First-principles data

tetragonal tin monoxide, substitutional Y impurity at the Sn site paired with a substitutional F impurity at the O site (YSn–FO) by HSE06 hybrid DFT (remark: F_O–Y_Sn(+2) has rearranged away from the named sites) => metastable trap depth Ec − Et (+/2+) 0.24 eV